Within r2SCAN+rVV10, C10H10F2N6O6 (P21/c) is found to have an electron effective mass at 13° from the normal to the ab plane of 5.5 m_e, an electron effective mass along b of 8.4 m_e and an electron m* at 13° relative to the a axis of 9.3 m_e.
Sr2GaRhO5 (Cmc21) was studied in r2SCAN meta-GGA, where its electron effective mass along b equals 0.45 m_e, its effective electron mass in the a direction equals 2.6 m_e and its m_e*[001] equals 3.7 m_e.